First-principles data

ωB97M-V/SMD//B3LYP-D4 with no outer waters predicts that [SnF(OH)3]2- (solvent: water) (singlet seesaw complex) has a tin–fluorine Wiberg bond order (WBO) of 0.25, a lowest Wiberg index between tin and a hydroxo ligand of 0.45 and a maximum Sn–OH Wiberg bond index of 0.53.

ωB97M-V/SMD//B3LYP-D4 with no outer waters gives aqueous [SnF3]⁻ (trigonal pyramidal, singlet) a tin–fluorine Wiberg bond order (WBO) of 0.47.